HSE06 on r2SCAN+rVV10 geometries run on wurtzite AlN with Sc on 8.33% of the cation sites, (0001) film at -1% biaxial strain, one quasi-random Al44Sc4N48 cell, uniform polarization reversal through the layered hexagonal structure finished: computed bandgap energy (at the transition state) = 3.86 eV
ωB97M-V//ωB97X-D3(BJ) run on gas-phase dissociative attachment (e + CF3CF2CH3 → CF3 + CH3CF2⁻), parent molecule: 1,1,1,2,2-pentafluoropropane (remark: not checked against measurements) finished: thermochemical threshold at 0 K = 3.41 eV
PBEsol ΔSCF on r2SCAN+rVV10 geometries run on Ir(111), with a quarter layer of O in fcc hollows (2×2), surface Ir atom (bonded to H, O and 9 Ir; 1.2 Å below the adsorbate-free surface's top heavy atom; one of 2 alike) beside reacted H2 (split into 2 × H (on Ir)), coverage 0.98 per nm² (remark: other products may be lower) finished: E_B(Ir 4f7/2) (E_F = 0, calibrated to one experimental line) = 60.67 eV, Ir 4f7/2 binding energy shift relative to the substrate peak = -0.14 eV
r2SCAN+rVV10 run on a free-standing (211) film of 5 cation layers cut from antipolar orthorhombic (Pbca) ZrO2, indexed on a 10.1 × 5.3 × 5.1 Å cell, bare (remark: not checked against measurements) finished: average bond length of 2-fold coordinated surface O = 2.00 Å, ⟨q_Bader⟩ of surface O_2c = -1.26 e, average bond length of 3-fold coordinated surface O = 2.17 Å, ⟨q_Bader⟩ of surface O_3c = -1.34 e, average bond length of 4-fold coordinated surface O = 2.19 Å, ⟨q_Bader⟩ of surface O_4c = -1.35 e
r2SCAN run on amorphous Ga-Zn oxide (Ga:Zn = 2:1), O atom (bonded to 2 Ga and 1 Zn; 2.77 Å from the defect) at interstitial H (charge +1; as a hydroxyl; nearest metals Ga at 2.4 Å, Zn at 2.5 Å, Ga at 2.7 Å, Ga at 2.8 Å and Zn at 2.8 Å) (remark: such values missed their lab check; a learned potential made the glass) finished: ¹⁷O quadrupolar coupling constant C_Q = 5.24 MHz, asymmetry parameter η of the electric field gradient tensor = 0.07
transition-state theory on r2SCAN+rVV10 run on clean Cu(111), reaction [C5H4N]* + Hf(NMe2)4 → NMe2* + [C5H4N]Hf(NMe2)3* (Hf(NMe2)4 = tetrakis(dimethylamido)hafnium) at a full inhibitor layer of pyridine (bound by pyridine → C5H4N* + ½ H2; 4.7 per nm²), 1.48 nm² supercell, gas pressure 10 Pa (remark: not checked against measurements; a surface atom is drawn up, over an unknown barrier; from a constrained structure, not a true saddle; the final products' energy is unknown; with estimated vibrations) finished: log10(r_net / s⁻¹) per site at 150 °C, competing reactions neglected = -34.3, log10(r_net / s⁻¹) per site at 250 °C, competing reactions neglected = -28.8, log10(r_net / s⁻¹) per site at 350 °C, competing reactions neglected = -25.0
r2SCAN ΔSCF on r2SCAN+rVV10 geometries run on SiO2 (amorphous, Si-CH3 coverage 4.1 nm⁻²), C atom (in a molecule with no bond to the surface; bonded to 2 H, O and C; one of 4 alike) of intact adsorbed Si(OEt)4, surface coverage 0.69 nm⁻² (remark: its lab check passed, but had no case like this; one small patch, and a learned potential made the glass) finished: binding energy E_b of the carbon 1s level with respect to the vacuum level of the surface without adsorbates (calibrated to one measured line) = 290.98 eV
r2SCAN on HSE06 geometries run on hexagonal La2O3 (space group P-3m1, no. 164), N_{O}-V_{La} complex, +1 charge state, spin-1/2, at the O site with 4 La neighbors at an average distance of 2.39 Å, near-C1 symmetry finished: total net spin on lanthanum atoms = 0.03 electrons, total net spin on nitrogen atoms = 0.64 electrons, total net spin on oxygen atoms = 0.33 electrons
r2SCAN+rVV10 run on CF3COOH adsorbed on Si(100)-(2×1), with one OH and one H on each dimer, and every OH on the same side of the row, coverage 0.85 per nm², intact (remark: at best metastable, as a reacted form is lower in r2SCAN+rVV10) finished: shortest hydrogen-to-acceptor distance, O-H···O, with the H from the adsorbate = 1.56 Å, maximum change in O–H bond length upon adsorption = 0.049 Å, maximum change in C–O bond length upon adsorption = -0.038 Å, maximum change in C–F bond length upon adsorption = -0.009 Å
B2GP-PLYP-D3(BJ)//ωB97X-D3(BJ) run on ionizing electron–SnH(SiH3) collision producing SnH + SiH3⁺ + 2e in the gas phase (remark: not checked against measurements) finished: thermochemical threshold at 0 K = 10.21 eV
ωB97M-V//ωB97X-D3(BJ) run on gaseous MoO(OH), name: hydroxooxomolybdenum finished: weight of Mo-centered 5s orbitals in the relaxed anion's excess-electron orbital = 66 %, weight of Mo-centered 4d orbitals in the relaxed anion's excess-electron orbital = 25 %, weight of O-centered 2p orbitals in the relaxed anion's excess-electron orbital = 5 %, √⟨r²⟩ of the excess-electron orbital at the anion's equilibrium structure = 2.2 Å
LAK on r2SCAN geometries run on amorphous InGaZnO4 of low density (5.24 g/cm³), Zn atom (bonded to 3 O; to 4 O without the defect; 2.48 Å from the defect) at an O vacancy (charge 0; the missing O was bonded to 1 Ga and 3 Zn; nearest metals Ga at 1.6 Å, Zn at 1.7 Å, Zn at 2.5 Å, Zn at 2.6 Å and Zn at 3.7 Å) (remark: such values missed their lab check; a learned potential made the glass) finished: ⁶⁷Zn quadrupole coupling C_Q (eQV_zz/h) = 52.9 MHz